When the thermal MoSi2 ALD cycle MoOCl4/purge/SiH3Cl/purge on Si-terminated hex-MoSi2(10-11) (doses: 10 Pa for 2 s then 100 Pa for 10 s, with 5 s purges) is calculated with a mean-field microkinetic model on RPBE//rev-vdW-DF2 (worse than guessing on published processes) (remark: this model missed its lab check; some by-products' volatility is assumed; saturation is unsure, as dense layers rebuild the surface; etching; that may be false, as this functional puts deposition too far uphill; the amount may depend on the film's assumed reach), the net areal density of Mo atoms added per cycle at 300 °C is -5.0 atoms/nm², the net areal density of Si atoms added per cycle at 300 °C is -10 atoms/nm², the net areal density of Mo atoms added per cycle at 400 °C is -5.0 atoms/nm² and the net areal density of Si atoms added per cycle at 400 °C is -10 atoms/nm². We ran a mean-field microkinetic model on optB88-vdW//rev-vdW-DF2 (worse than guessing on published processes) on thermal ALD of Mo on Mo(111) from MoF6, then CH3OH (doses: 10 Pa for 2 s then 100 Pa for 10 s, with 5 s purges) (remark: this model missed its lab check; saturation is unsure, as dense layers rebuild the surface; no growth of Mo; that may be false, as this functional puts deposition too far uphill) and found that its net areal density of Mo atoms added per cycle at 100 °C is -0.0079 atoms/nm². We ran a mean-field microkinetic model on rev-vdW-DF2 (worse than guessing on published processes) on thermal atomic layer deposition of Mo5Si3 from MoCl5, followed by SiH4 and then H2, on the Si-terminated Mo5Si3(110) surface (doses: 10 Pa for 2 s then 100 Pa for 10 s then 100 Pa for 10 s, with 5 s purges) (remark: this model missed its lab check; some by-products' volatility is assumed; no growth of Mo5Si3; that may be false, as this functional puts deposition too far uphill) and found that its net areal density of Mo atoms added per cycle at 100 °C is 0.00 atoms/nm² and its net areal density of Si atoms added per cycle at 100 °C is 0.00 atoms/nm².